bare, unpassivated (110) RuAl, surface Ru atom (bonded to 6 Al and 4 Ru, and to N and Hf of the adsorbate; 0.2 Å above the adsorbate-free surface's top heavy atom) beside intact adsorbed HfCp(NMe2)3, surface coverage 1.00 nm⁻²
functional: RPBE ΔSCF on r2SCAN+rVV10 geometries
remark: its lab check passed, but had no case like this; partly dissociated, with a bond stretched by over 18%; its calibration, in a metal, may not carry over; at best metastable, as a reacted form is lower
Ru 3d5/2 XPS peak position on a Fermi-referenced binding-energy scale calibrated with one measured line: 278.98 eV

Ru(0001)-(2×2) with 0.25 ML of O in hcp sites, surface Ru atom (bonded to H and 9 Ru, and to Si of the adsorbate; 1.1 Å below the adsorbate-free surface's top heavy atom; one of 4 alike) beside reacted Si2H6 (split into 2 × SiH2 (on O and Ru) and 2 × H (on Ru)), surface coverage 0.99 nm⁻²
functional: r2SCAN ΔSCF on r2SCAN+rVV10 geometries
remark: its lab check passed, but had no case like this; other products may be lower
Ru 3d5/2 XPS peak position on a Fermi-referenced binding-energy scale calibrated with one measured line: 279.74 eV
ΔBE(Ru 3d5/2) vs. the substrate peak: -0.26 eV
initial-state component of the Ru 3d5/2 binding energy shift with respect to the substrate line: -0.36 eV
relaxation contribution to the Ru 3d5/2 chemical shift with respect to the substrate peak: 0.10 eV

α-cristobalite SiO₂(101) surface with 4.9 single silanol groups per nm², Ru atom (in C7H11Ru; bonded to 5 C, and to 2 O of the surface) of the adsorbed product of the step O-H* + Ru(EtCp)(dmpd) → O-Ru(dmpd)* + EtCpH (dmpd = 2,4-dimethylpentadienyl), surface coverage 0.61 nm⁻²
functional: HSE06 ΔSCF on r2SCAN+rVV10 geometries
remark: its lab check passed, but had no case like this; its calibration, in a metal, may not carry over; the product may have lower forms; less sure for a transition metal in a compound
Ru 3d5/2 XPS binding energy referred to the vacuum level of the surface before adsorption and calibrated to a single measured peak: 286.62 eV

monoclinic HfO₂(-111) hydroxylated to 2.3 bridged and 2.3 terminal OH groups/nm², Ru atom (bonded to 4 O, and to 2 O of the surface) of intact adsorbed RuO4, surface coverage 0.76 nm⁻²
functional: r2SCAN ΔSCF on r2SCAN+rVV10 geometries
remark: its lab check passed, but had no case like this; its calibration, in a metal, may not carry over; less sure, as electrons probably drifted into a level that the hole pulls down; functionals disagree widely; less sure for a transition metal in a compound
Ru 3d5/2 XPS binding energy referred to the vacuum level of the surface before adsorption and calibrated to a single measured peak: 292.31 eV